Task: estimate the r2SCAN+rVV10 result for the reaction 1/2 Br2(g) → Br(surface) on initially unpassivated aluminum (110) surface with bromine adsorbed to an areal density of 17.8 atoms/nm² (0.90 nm² cell) (remark: this method missed its lab check; a rebuilt layer, which a real surface needn't reach).
Answer: mean reaction energy (from zero up to this coverage) -1.82 eV and mean reaction energy (from 13.3 per nm² up to this coverage) -1.29 eV

Q: What does r2SCAN ΔSCF on r2SCAN+rVV10 geometries give for an F atom (in a molecule with no bond to the surface; bonded to Cl) of intact adsorbed ClF3 on a-SiO2 functionalized with OH at 4.1 groups/nm² (coverage 0.69 per nm²) (remark: not checked against measurements; one small patch, and a learned potential made the glass; the surface is metastable, as it has a lower form; less sure, as electrons probably drifted into a level that the hole pulls down)?
A: The core-level F 1s binding-energy shift (relative to F bonded to Cl in gaseous ClF3, 1.61 Å from its heavy neighbour) is -1.61 eV and the final-state (screening) part of the F 1s shift (relative to F bonded to Cl in gaseous ClF3, 1.61 Å from its heavy neighbour) is -1.47 eV.

Q: What does B3LYP-D4/C-PCM give for Ge-S bond breaking by H2O in the water-solvated GeH2(OH)-SGeH3 cluster model of GeS2 (3 further explicit waters, in pure water, associative path) (remark: this method missed its lab check; rough, as its top isn't a saddle)?
A: The Gibbs energy rise at 25 °C (between the two points that set ωB97M-V's barrier) is 98.9 kJ/mol.

Q: What does PBE0-D3(BJ)//ωB97X-D3(BJ) give for the gas-phase dissociative ionization e⁻ + MoEtCl4 → MoEtCl3⁺ (rearranged) + Cl + 2 e⁻ (remark: not checked against measurements)?
A: The thermochemical threshold energy at 0 K is 10.26 eV.

Task: estimate the rev-vdW-DF2 result for SiCl2I2 adsorbed on Si-terminated C54-TiSi2(111).
Answer: zero-point energy change on adsorption 0.01 eV, net Bader charge on the adsorbate -0.05 e, work function change on adsorption (one adsorbate per 1.36 nm²) -0.23 eV and highest harmonic wavenumber of the adsorbate 561 cm-1

Q: What does HSE06 on r2SCAN geometries give for an O atom (bonded to 1 Ga and 2 Zn; to 2 Ga and 1 Zn without the defect; 3.17 Å from the defect) at interstitial H (charge +1; as a hydroxyl; nearest metals In at 2.6 Å, Zn at 2.6 Å, Ga at 2.7 Å, In at 2.8 Å and Zn at 2.8 Å) in reduced-density amorphous InGaZnO4 (ρ = 5.24 g cm⁻³) (remark: such values missed their lab check; a learned potential made the glass)?
A: The quadrupole coupling C_Q of ¹⁷O is 4.66 MHz.

Task: estimate the scalar-relativistic Hartree-Fock result for an isolated neutral P–Ag atom pair (lowest electronic state found, relative to the separate atoms) (remark: not checked against measurements).
Answer: interaction energy (2 Å apart) 1.015 eV and interaction energy (2.2 Å apart) -0.002 eV

Q: What does r²SCAN give for a Zn atom (bonded to 4 O at 1.97 to 2.04 Å) in amorphous indium gallium zinc oxide with an atomic ratio of In:Ga:Zn = 1:3:2 (defect-free, quenched sample 7) (remark: such values missed their lab check; a learned potential made the glass)?
A: The quadrupole coupling C_Q of ⁶⁷Zn is 39.7 MHz and the field-gradient asymmetry η is 0.09.

Task: estimate the rev-vdW-DF2 + harmonic transition-state theory result for inward diffusion of F at the Ru(0001) surface (1.7 F atoms/nm², from its most stable site on the surface to that 2.15 to 4.3 Å deep) (remark: not checked against measurements).
Answer: log10 of the rate constant in s⁻¹ (200 °C) -71.3, log10 of the rate constant in s⁻¹ (300 °C) -56.9 and log10 of the rate constant in s⁻¹ (400 °C) -46.7

Q: What does r2SCAN-D4/SMD//B3LYP-D4 give for the silicon nitride wet-etch step in which water, aided by H3PO4, cleaves the Si-N bond of the model cluster Si(NH2)(OH)2-NH2 in aqueous solution (3 further explicit waters, etchant at 1 mol/L, associative path) (remark: this method missed its lab check; ωB97M-V's Si-N barriers are far below those from measured etch rates)?
A: The Gibbs energy barrier at 25 °C (largest rise from the reactants or any minimum reached first) is 30.1 kJ/mol and the log10 of the Eyring rate per bond in s⁻¹ (25 °C, 1 mol/L of etchant) is 7.5.

Task: estimate the GGA-PBEsol result for interstitial N in a metal/insulator/metal stack of amorphous SiO2 between Mo(110) electrodes, with 1.8 more O per nm² (in the electrode's outer plane at interface 1, 8.9×10¹³ per cm²) (remark: one site in one model; includes a wider rearrangement of the stack; only its sign was checked against measurements).
Answer: shift of the electron barrier (positive if the effective work function rises) -0.12 eV

Q: What does harmonic transition-state theory on optB88-vdW//rev-vdW-DF2 give for the reaction Ti(N(CH3)2)CpN* + H* → TiCpN* + HN(CH3)2* on N/Ti-terminated TiN(100) (remark: the same calculation in rev-vdW-DF2 missed its lab check on barriers; the saddle is only one stage's, and another may be higher; DFT didn't follow the whole path)?
A: The log10 of the forward rate constant in s⁻¹ (200 °C, per site at unit coverages) is -2.2, the log10 of the forward rate constant in s⁻¹ (300 °C, per site at unit coverages) is 0.8 and the log10 of the forward rate constant in s⁻¹ (400 °C, per site at unit coverages) is 2.9.